Q: What does DFT-PBE give for hcp silver (P6₃/mmc)?
A: The electronic DOS in a window of about ±0.2 eV centered on the Fermi energy is 0.292 states/eV per atom and the ⟨vF⟩ is 13.21 10⁵ m/s.

In experiments on CsI (Pm-3m), the band gap is 6.4 eV (B2 (CsCl type), at zero pressure).
Q: What does DFT-PBE give for CsCl-type CsI (Pm-3m)?
A: The calculated Eg (direct) is 3.782 eV.

Q: What does DFT-PBEsol give for Ga₄Mo (Immm) (remark: doubtful)?
A: The electronic DOS in a window of about ±0.2 eV centered on the Fermi energy is 0.247 states/eV per atom.

Task: estimate the DFT (LDA) result for CdZnO2 (P3m1) (+2.25% biaxial strain in the (0001) plane).
Answer: average volume per atom 13.7 Å³ per atom

Q: What does MACE-MPA-0 (machine-learned potential) give for Ba₂O₆PbZr (Fm-3m)?
A: The Voigt–Reuss–Hill shear modulus is 66.71 GPa, the VRH Young's modulus is 170.9 GPa, the elastic constant C11 is 230.0 GPa, the elastic constant C12 is 79.68 GPa, the elastic constant C44 is 61.60 GPa and the νH is 0.281.

Q: What does GW (G0W0 from PBE) give for AlAsIn₃P₃ (P3m1)?
A: The calculated band gap is 1.23 eV.

Q: What does SCAN give for bismuth scandate (Pm-3m) (remark: doubtful: it includes the strain energy of another functional's geometry)?
A: The E − E(P4mm) is 248.7 meV atom⁻¹.

Q: What does PET-OMAD-S (machine-learned potential) give for CSi₃ (R-3m)?
A: The average volume per atom is 15.2 Å³ per atom.